Simulation summary

formula, symmetry, system, functional, remark, result
bare hexagonal La2O3(0001), -, "surface O atom (bonded to 3 La, and to Hf of the adsorbate; 0.4 Å above the adsorbate-free surface's top heavy atom) beside intact adsorbed HfCl4, coverage 0.83 per nm²", r2SCAN on r2SCAN+rVV10 geometries, "a little less sure, as it converged slowly", "Bader charge of O (with the core hole, counting its charge) -0.79 e"
fluorinated monoclinic HfO2(-111) with a surface F density of 18.3 × 10¹⁴ cm⁻², -, "surface O atom (bonded to 3 Hf; 3.3 Å below the adsorbate-free surface's top heavy atom; one of 2 alike) beside intact adsorbed SiMe3(OMe), θ = 0.76 nm⁻²", r2SCAN on r2SCAN+rVV10 geometries, "the surface is metastable, as it has a lower form; a bond of the surface opens", "Bader charge of O (ground state) -1.28 e; Bader charge of O (with the core hole, counting its charge) -0.78 e; range of the initial-state O 1s shifts over the like atoms (highest less lowest) 0.15 eV"
"hydroxylated monoclinic ZrO2(-111), with 4.5 bridging OH per nm²", -, "surface O atom (bonded to 3 Zr, and to Si of the adsorbate; 0.8 Å below the adsorbate-free surface's top heavy atom) beside intact adsorbed Si(OEt)4, coverage 0.75 per nm²", r2SCAN on r2SCAN+rVV10 geometries, a bond of the surface opens, "Bader charge of O (ground state) -1.47 e; Bader charge of O (with the core hole, counting its charge) -0.88 e"
"ZnO(0001) (wurtzite, hydroxylated, 5.6 bridging OH/nm²)", -, "surface O atom (bonded to H and Zn; accepting an H bond from O; 0.2 Å above the adsorbate-free surface's top heavy atom) beside the adsorbed product of the step O-H* + SnBr4 → O-SnBr3* + HBr, θ = 0.92 nm⁻²", r2SCAN on r2SCAN+rVV10 geometries, the slab has an unscreened polarization field; the product may have lower forms, "Bader charge of O (ground state) -1.29 e; Bader charge of O (with the core hole, counting its charge) -0.81 e"
beta-Ga2O3, C2/m, "Hf on Ga's site next to a vacancy of Ga, charge -2, on the Ga site with 4 O at 1.84 to 1.87 Å, atom: O with 3 Ga at 1.89 to 1.94 Å, 2.0 Å from the defect", r²SCAN, -, Bader charge of O (ground state) -1.27 e; change in the Bader charge of O (from the perfect crystal) 0.04 e
rutile GeO2, P42/mnm, "Co on Ge's site, charge -1, atom: O with 2 Ge at 1.85 to 1.86 Å and 1 Co at 1.89 Å, 1.9 Å from the defect", r²SCAN, -, Bader charge of O (ground state) -1.21 e; change in the Bader charge of O (from the perfect crystal) 0.08 e
bare a-Al2O3, -, "surface O atom (bonded to 3 Al; 3.2 Å below the adsorbate-free surface's top heavy atom) beside reacted MeOH (split into CH3O (on Al) and H (on O)), θ = 0.90 nm⁻²", r2SCAN on r2SCAN+rVV10 geometries, "one small patch, and a learned potential made the glass; other products may be lower", "Bader charge of O (ground state) -1.68 e; Bader charge of O (with the core hole, counting its charge) -0.97 e"
rhombohedral LaAlO3, R-3c, "Si on Al's site next to a vacancy of Al, charge -2, atom: O with 1 Si at 1.71 Å and 4 La at 2.46 to 2.72 Å, 1.7 Å from the defect", r²SCAN, -, Bader charge of O (ground state) -1.48 e; change in the Bader charge of O (from the perfect crystal) 0.07 e
HfZrO4, Pc, "Al on Zr's site next to Ti on Hf's site, polar orthorhombic phase, Hf and Zr in alternate (001) planes, charge -1", r²SCAN, -, "Bader charge of O (one atom 1.3 Å from the defect's centre) -1.22 e; Bader charge of O (one atom 1.7 Å from the defect's centre) -1.42 e; Bader charge of O (one atom 2.3 Å from the defect's centre) -1.27 e; Bader charge of O (one atom 2.4 Å from the defect's centre) -1.43 e; Bader charge of O (one atom 2.6 Å from the defect's centre, the lower in value of 2 sorts there) -1.42 e; Bader charge of O (one atom 2.6 Å from the defect's centre, the higher in value of 2 sorts there) -1.26 e"
α-cristobalite SiO2(101) with 4.9 single silanols per nm², -, "O atom (in F4HO2W; bonded to H and O; donating an H bond to O) of the adsorbed product of the step O-WF5* + H2O2 → O-WF4(OOH)* + HF (earlier: WF6 binds at O-H and loses F as HF), coverage 0.61 per nm²", r2SCAN on r2SCAN+rVV10 geometries, the product may have lower forms, Bader charge of O (ground state) -0.49 e
"hydroxylated anatase TiO2(001), with 4.7 terminal OH per nm²", -, "surface O atom (bonded to Ti, and to Si of the adsorbate; 0.4 Å above the adsorbate-free surface's top heavy atom) beside reacted SiH2I2 (split into H2ISi (on O) and I (on Ti)), coverage 0.78 per nm²", r2SCAN on r2SCAN+rVV10 geometries, the real surface's full reconstruction is left out; other products may be lower, "Bader charge of O (ground state) -1.44 e; Bader charge of O (with the core hole, counting its charge) -0.86 e"